First-principles data

At the HSE06 level, oxygen-site carbon in anticotunnite lithium oxide (remark: further charges may be stable) shows a (-/2-) double acceptor level above the valence band of 4.73 eV and a (-/2-) double acceptor level below the conduction band of 2.76 eV.